[DFT-HSE06] HgCdSeTe (Pmm2): calculated band gap = 0.49 eV
[DFT-HSE06] ordered GaSe₀.₅S₀.₅ (P6̄m2): calculated band gap = 1.98 eV
[DFT (LDA)] GeSc2TeS3 (Imm2), +1.2% biaxial strain in the (001) plane: calculated band gap = 0.00 eV
[HSE06@PBE] ordered Sn₀.₅Si₀.₅O₂ (P2₁/c): calculated band gap = 3.98 eV